| Compound | Symmetry | Case | Theory | Remark | Mean atomic volume [Å³ per atom] |
|---|---|---|---|---|---|
| Fe5Co4Pd | P4/mmm | +2% biaxial strain in the (001) plane | EAM (force field) | doubtful: it relaxed to a cell whose proportions differ from the given one's by over 8% | 12 |
| CuPt-type AsGa2Sb | - | - | PBEsol | - | 26 |